HSE06 hybrid DFT predicts that Rh at the Hf position in ordered Hf0.5Zr0.5O2 in Cmmm has a closest rhodium–oxygen distance, charge state +1 of 1.94 Å, a Rh displacement from the ideal lattice site, charge state +1 of 0.00 Å, a closest rhodium–oxygen distance, charge state 0 of 1.99 Å, a Rh displacement from the ideal lattice site, charge state 0 of 0.00 Å, a closest rhodium–oxygen distance, charge state -1 of 2.06 Å and a Rh displacement from the ideal lattice site, charge state -1 of 0.00 Å. DFT (PBEsol) predicts that polar orthorhombic (Pca21) ZrO2 with Si on 3.12% of the cation sites and Ce on 3.12% of the cation sites (stress-free, one quasi-random Zr30SiCeO64 cell, uniform polarization reversal through the tetragonal structure) (remark: the same calculation in r2SCAN+rVV10 missed its lab check; probably an upper bound; real films switch at far lower fields) has an Ec,int from the path's maximum slope, forward direction of 6.1 MV/cm and an Ec (intrinsic, max. path slope, backward) of 8.4 MV/cm. r2SCAN meta-GGA predicts that the S-vacancy pair (S(N)–V(Ga)) in wurtzite GaN (M_tot = 3 μ_B at q = +1, M_tot = 2 μ_B at q = 0, metastable state at q = 0) (remark: the spin is unsure; from an extrapolated curve; such barriers missed their lab check, and real ones can be far lower) has a classical barrier for hole capture at charge state 0 (configuration-coordinate diagram) of 0.02 eV. r²SCAN+rVV10//rev-vdW-DF2 gives CH2CHCH* → C2H2* + CH2* on Si/NiSi2(111) (Si-terminated substrate, 15.6 added Si/nm²) (slab cell with a surface area of 1.15 nm²) (remark: the same calculation in rev-vdW-DF2 missed its lab check on clean surfaces' barriers; the barrier may be too high, as the path starts above the reactants' lowest state; the surface itself rearranges) a TS energy shift, covered minus clean surface, gas-referenced of 0.03 eV.